PBEsol run on InSiO3 (P-31m) finished: B0 = 124 GPa
PBEsol run on PdAgSn6 (R-3) finished: B0 = 64 GPa
HSE06 run on ScAgO2 (P6_3/mmc), at the lattice parameters of LuAgO2 finished: B0 = 75 GPa
rVV10 run on HfZrPtTe6 (Cm) finished: B0 = 31 GPa
vdW-DF2 run on Ti2InGa (P4/mmm) finished: B0 = 87 GPa
PET-OMat-S (machine-learned potential) run on Au6NiBi (P4/mmm) finished: B0 = 110 GPa
PET-OMat-S (machine-learned potential) run on Mg5MnS6 (C2/m) finished: B0 = 68 GPa
HSE06 run on La2Pt5Si2 (P4/mmm) finished: B0 = 140 GPa
MACE-MPA-0 (machine-learned potential) run on YHfCoGe2 (I-4m2) finished: B0 = 105 GPa
SevenNet-l3i5 (machine-learned potential) run on AgNi4Sn (F-43m) finished: B0 = 168 GPa
PBEsol run on NiCu6 (R-3) finished: B0 = 178 GPa
BEEF-vdW run on KYZnCl6 (P312) finished: B0 = 20 GPa